Calculated properties

formula; space group; method; result
MnSb2F12; P-1, No. 2; r2SCAN with spin–orbit coupling; "magnetic anisotropy constant 0.013 MJ/m³; magnetic anisotropy energy 0.017 meV per magnetic atom"
K2AgIrBr6; R-3, No. 148; r2SCAN+rVV10; "calculated least direct gap 1.22 eV; calculated band gap with spin-orbit coupling 1.11 eV"
BaSrAuGe3; Fmmm; r2SCAN; "permittivity at 633 nm (ε1) 6.7; permittivity at 633 nm (ε2) 17"
Na2ErYS4; P2/m, No. 10; r2SCAN; formation energy -2.15 eV/atom